PdNi$_{2}$InSb (P3m1) / HSE06 / mean atomic volume 16 A^3/atom
VPt$_{2}$S$_{6}$ (P-3m1) / HSEsol / magnetization M 0.1 μ_B/atom
Si$_{4}$CSn$_{3}$ (Cm), pressure: 1 GPa / r2SCAN / mean atomic volume 21 A^3/atom
Ta5TiGa2C2 (Amm2) / AM05 (remark: doubtful: it includes the strain energy of another functional's geometry) / formation enthalpy -0.6 eV per atom
Hf$_{2}$MoPt (P4/mmm) / optB88-vdW / Debye temperature (elastic) 267.6 K
Ba5AuZn4 (P4/mmm) / r2SCAN+SOC / mean atomic volume 33 A^3/atom
Cd2OTe (I-42d) / r2SCAN / a-axis lattice constant 5.809 angstrom / cell parameter along the c axis 11.37 angstrom / crystallographic density D$_{x}$ 6.378 g/cm^3 / nearest-neighbor distance averaged over all atoms 2.382 angstrom / shortest bond length from Cd to its first coordination sphere 2.229 angstrom / distance from Cd to its farthest first-shell neighbor 2.229 angstrom
LaZn$_{3}$Al (I4mm), under uniaxial strain of -0.8% in the [110] direction / PBEsol / density of electronic states g(E) within roughly 0.2 eV on either side of the Fermi level 0.442 states/eV per atom / energy relative to the unstrained structure 0.454 meV atom⁻¹ / longitudinal stress in uniaxial tension (+) or compression (−) -0.837 GPa